Calculated properties

ordered GaP<sub>0.75</sub>As<sub>0.25</sub> in P222<sub>1</sub>, neutral Ga vacancy (V<sub>Ga</sub>) (next to 2 As and 2 P), 32-atom host supercell
functional: r2SCAN+D3(BJ)
calculated largest gap near E<sub>F</sub>: 1.422 eV
calculated HOMO-LUMO gap: 0.000 eV
experiment: GaP0.75As0.25 (alloy, F-43m): band gap = 2.12 eV (300 K, indirect, single-crystal epitaxial film, optical measurement)